Simulation summary

We ran PBE0-D3(BJ)/SMD//B3LYP-D4 on the aqueous-phase gallium–arsenic bond oxidation of Ga(OH)<sub>2</sub>(H<sub>2</sub>O)-AsH<sub>2</sub> (a model cluster for GaAs) with H<sub>2</sub>O<sub>2</sub> as the oxidizing agent and H<sub>3</sub>O⁺ present (3 extra waters included explicitly, relative to the preassociated etchant at 1 M, multistep oxidation path) (remark: this method missed its lab check; in ωB97M-V/SMD it lies below a neighboring minimum, so is no barrier from that side; includes the metal's uptake of water; the metal may hold too few waters) and found that its G(TS2, 2 H transfers) − G(separated reactants) at 25 °C is -292.8 kJ mol⁻¹. We ran DLPNO-CCSD(T)/CBS//B3LYP-D4 plus ωB97M-V/SMD solvation on the aqueous cleavage of the Si-C bond of Si(OH)3-CH2OH (a cluster model of a low-k film, as made or after a plasma) by acid hydrolysis with H3O⁺ (3 further explicit waters, etchant at 1 mol/L, dissociative path) (remark: this method missed its lab check; no saddle was found, so a constrained structure stands in for it; probably too high, as the hydronium must stay beside the bond) and found that its ΔG(separated reactants → TS2) for Si–O bond formation with transfer of H at 25 °C is 131.3 kJ mol⁻¹. We ran ωB97M-V/SMD//B3LYP-D4 on Si–N bond cleavage in Si(OSiH<sub>3</sub>)(NH<sub>2</sub>)<sub>2</sub>-NHSiH<sub>3</sub> (silicon oxynitride cluster model) by H2O in aqueous solution (associative mechanism, in pure water, 3 extra water molecules treated explicitly) (remark: this method missed its lab check; in ωB97M-V/SMD it lies below a neighboring minimum, so is no barrier from that side) and found that its Gibbs free energy of the second transition state (H transfer) relative to the separated reactants at 25 °C is 38.7 kJ mol⁻¹ and its Gibbs free energy change at 25 °C from the isolated reactants to the third transition state (transfer of hydrogen) is 35.4 kJ mol⁻¹. When Si–Ge bond scission in Si(GeH<sub>3</sub>)(OH)<sub>2</sub>-GeH<sub>3</sub>, a molecular model of SiGe, via acidic hydrolysis with H<sub>3</sub>O⁺ in water (3 additional explicit water molecules, 1 M etchant, direct pathway without adduct formation) is calculated with ωB97M-V/SMD//B3LYP-D4 (remark: this method missed its lab check; in ωB97M-V/SMD it lies below a neighboring minimum, so is no barrier from that side; probably too high, as the hydronium must stay beside the bond), the G(TS2, 2 H transfers) − G(separated reactants) at 25 °C is 103.7 kJ mol⁻¹. We ran ωB97M-V/SMD//B3LYP-D4 on the aqueous Si–Ge cleavage reaction between HF<sub>2</sub>⁻ and Si(OSiH<sub>3</sub>)(GeH<sub>3</sub>)<sub>2</sub>-GeH<sub>3</sub> (a molecular model of SiGe with a native oxide overlayer) (3 extra explicit H2O, [etchant] = 1 M, associative pathway) (remark: this method missed its lab check; no saddle was found, so a constrained structure stands in for it) and found that its Gibbs energy at 25 °C of the second transition state, where the silicon–germanium bond breaks, referenced to infinitely separated reactants is 55.6 kJ mol⁻¹. When OH⁻-mediated Si–Si scission of Si(SiH<sub>3</sub>)(SnH<sub>3</sub>)(OH)-SiH<sub>3</sub> (a cluster representing SiGeSn) in aqueous medium (3 extra explicit H2O, [etchant] = 1 M, associative pathway) is calculated with ωB97M-V/SMD//B3LYP-D4 (remark: this method missed its lab check; in ωB97M-V/SMD it lies below a neighboring minimum, so is no barrier from that side), the relative Gibbs energy of TS2 (Si-Si cleavage, 25 °C, separated reactants = 0) is 17.7 kJ mol⁻¹. We ran ωB97M-V/SMD//B3LYP-D4 on Ge–O bond cleavage in GeF<sub>3</sub>-OGe(OH)<sub>3</sub> (a cluster model of GeO<sub>2</sub>) by H<sub>2</sub>O<sub>2</sub> in aqueous solution with the reagent's O–O bond left intact (3 extra explicit H2O, [etchant] = 1 M, associative pathway) (remark: this method missed its lab check; in ωB97M-V/SMD it lies below a neighboring minimum, so is no barrier from that side) and found that its Gibbs free energy of the second transition state (H transfer) relative to the separated reactants at 25 °C is -5.2 kJ mol⁻¹, its ΔG(isolated reactants → H-transfer TS4) at 25 °C is -19.3 kJ mol⁻¹ and its ΔG‡ of TS5 measured from the separated reactants (H-transfer step, 25 °C) is -19.3 kJ mol⁻¹. When the Si-N bond-breaking reaction in wet etching of silicon nitride by aqueous HF plus H<sub>3</sub>O⁺ (cluster model Si(NH<sub>2</sub>)<sub>3</sub>-N(SiH<sub>3</sub>)<sub>2</sub>) (with 3 extra water molecules treated explicitly, 1 mol L⁻¹ preassembled etchant, via an associative pathway) is calculated with ωB97M-V/SMD//B3LYP-D4 (remark: this method missed its lab check; in ωB97M-V/SMD it lies below a neighboring minimum, so is no barrier from that side), the G(TS2, 2 H transfers) − G(separated reactants) at 25 °C is -40.5 kJ mol⁻¹ and the Gibbs free energy change at 25 °C from the isolated reactants to the third transition state (transfer of hydrogen) is -87.4 kJ mol⁻¹. When the wet-chemical oxidation of the Ge-Ge bond in a GeF<sub>3</sub>-GeH<sub>3</sub> cluster representing germanium by aqueous PAA (peracetic acid) (3 extra explicit H2O, [etchant] = 1 M, multistep oxidation pathway) is calculated with PBE0-D3(BJ)/SMD//B3LYP-D4 (remark: this method missed its lab check; in ωB97M-V/SMD it lies below a neighboring minimum, so is no barrier from that side), the Gibbs free energy of the second transition state (H transfer) relative to the separated reactants at 25 °C is 22.1 kJ mol⁻¹. When the aqueous cleavage of the Si-N bond of Si(NHSiH3)(OH)2-NHSiH3 (a cluster model of silicon nitride) by F⁻ (3 further explicit waters, etchant at 1 mol/L, associative path) is calculated with r2SCAN-D4/SMD//B3LYP-D4 (remark: this method missed its lab check; in ωB97M-V/SMD it lies below a neighboring minimum, so is no barrier from that side), the Gibbs free energy of the second transition state (H transfer) relative to the separated reactants at 25 °C is 42.7 kJ mol⁻¹. When Si–Ge bond cleavage in SiH<sub>2</sub>(GeH<sub>3</sub>)-GeH<sub>3</sub> (SiGe cluster model) by HO<sub>2</sub>⁻ in aqueous solution with the anion's O–O bond left intact (3 extra explicit H2O, [etchant] = 1 M, associative pathway) is calculated with ωB97M-V/SMD//B3LYP-D4 (remark: this method missed its lab check; no saddle was found, so a constrained structure stands in for it), the Gibbs energy at 25 °C of the second transition state, where the silicon–germanium bond breaks, referenced to infinitely separated reactants is 35.0 kJ mol⁻¹. When the aqueous cleavage of the Si-N bond of SiF3-NHSiH3 (a cluster model of silicon nitride) by acetic acid (3 extra explicit H2O, [etchant] = 1 M, associative pathway) is calculated with ωB97M-V/C-PCM//B3LYP-D4 (remark: this method missed its lab check; in ωB97M-V/SMD it lies below a neighboring minimum, so is no barrier from that side), the Gibbs free energy of the second transition state (H transfer) relative to the separated reactants at 25 °C is 21.9 kJ mol⁻¹ and the Gibbs free energy change at 25 °C from the isolated reactants to the third transition state (transfer of hydrogen) is 24.5 kJ mol⁻¹. We ran LC-ωPBE-D3(BJ)/SMD//B3LYP-D4 on the aqueous cleavage of the Si-O bond of Si(OSi(OH)3)2F-OSi(OH)3 (a cluster model of SiO2) by HF with H3O⁺ (with 3 extra water molecules treated explicitly, 1 mol L⁻¹ preassembled etchant, via an associative pathway) (remark: this method missed its lab check; in ωB97M-V/SMD it lies below a neighboring minimum, so is no barrier from that side) and found that its Gibbs free energy ΔG at 25 °C of the second transition state, in which the Si–O bond breaks and H is transferred, referenced to infinitely separated reactants is 53.9 kJ mol⁻¹. We ran ωB97M-V/C-PCM//B3LYP-D4 on the aqueous cleavage of the Ga-As bond of Ga(OH)2(H2O)-AsH2 (a cluster model of GaAs) by water (2 further explicit waters, in pure water, hydrolysis) (remark: this method missed its lab check; in ωB97M-V/SMD it lies below a neighboring minimum, so is no barrier from that side; includes the metal's uptake of water; the metal may hold too few waters) and found that its Gibbs energy at 25 °C of the second transition state, where the gallium–arsenic bond breaks, referenced to infinitely separated reactants is 30.1 kJ mol⁻¹. When OH⁻-mediated Si–Si scission of SiH<sub>2</sub>(OH)-Si(GeH<sub>3</sub>)<sub>3</sub> (a cluster representing SiGe) in aqueous medium (3 extra explicit H2O, [etchant] = 1 M, associative pathway) is calculated with ωB97M-V/C-PCM//B3LYP-D4 (remark: this method missed its lab check; in ωB97M-V/SMD it lies below a neighboring minimum, so is no barrier from that side), the relative Gibbs energy of TS2 (Si-Si cleavage, 25 °C, separated reactants = 0) is -5.5 kJ mol⁻¹. When the aqueous cleavage of the Si-O bond of Si(OSi(OH)3)2(OH)-OSi(OH)3 (a cluster model of SiO2) by acid hydrolysis with H3O⁺ (3 extra explicit H2O, [etchant] = 1 M, associative pathway) is calculated with ωB97M-V/C-PCM//B3LYP-D4 (remark: this method missed its lab check; in ωB97M-V/SMD it lies below a neighboring minimum, so is no barrier from that side; probably too high, as the hydronium must stay beside the bond), the Gibbs free energy of the second transition state (H transfer) relative to the separated reactants at 25 °C is 89.9 kJ mol⁻¹.